Simulation summary

With r2SCAN+rVV10, we obtain for the 119Sn Mössbauer spectrum of Y₆Sn₂AsTe₃ [#12] a tin isomer shift referenced to SnO₂ or CaSnO₃ of 1.87 mm/s, a Mössbauer quadrupole splitting of tin of -0.09 mm/s, a principal component of the electric field gradient at the tin site of 1.07 ×10²¹ V/m² and a (V_xx − V_yy)/V_zz at the Sn site of 0.08.
Calculations on Nb₆Mo₅Pd [#71] with r²SCAN yield a Nb 4d electron count per atom (filled states) of 4.1, a mean energy of the filled niobium 4d states measured from the Fermi level of -2.33 eV, a Mo 4d electron count per atom (filled states) of 5.3, a mean energy of the filled molybdenum 4d states measured from the Fermi level of -2.15 eV, a Pd 4d electron count per atom (filled states) of 9.1 and a mean energy of the filled palladium 4d states measured from the Fermi level of -4.13 eV.
Calculations on FrVS₃ [#2] with r2SCAN+rVV10 yield an atomic volume of 28 Å³/atom.
Calculations on Li₃MnNbO₆ [#5] with HSE yield a maximum magnitude of the atomic-sphere moment μ(Mn) of 2.63 Bohr magnetons.
Calculations on Sr₄OCl₆ [#186] with r2SCAN+rVV10 yield a m_n* parallel to the (001) plane of 0.42 m_e and a m_e*[001] of 0.38 m_e.
Calculations on Ca₄GaNbO₈ [#14] with r²SCAN yield a theoretical density of 4.00 g/cc.
Calculations on V6CrFe [Cmmm] with r²SCAN yield a volume scaling exponent of the magnetic moment of 5.43 and a bulk modulus under hydrostatic loading of 162 GPa.
Calculations on C₉H₁₂N₂O₃ [#2] with r2SCAN+rVV10 yield an E_f of -0.3 eV atom⁻¹.